First-principles data

## MoN (molybdenum nitride) (space group Pnma, orthorhombic), He diffusing interstitially, slowest direction, parallel to [001]
r²SCAN + harmonic transition-state theory results
remark: not checked against measurements; most of the impurity would be trapped at vacancies, so a measured diffusivity would be lower
log₁₀ D (D in m²/s) at 100 °C: -28.9
log₁₀ D (D in m²/s) at 400 °C: -18.7
log₁₀ D (D in m²/s) at 800 °C: -14.0
Arrhenius activation energy E_a of diffusion at 400 °C: 1.70 eV
base-10 logarithm of the Arrhenius prefactor for diffusion in m²/s at 400 °C: -6.0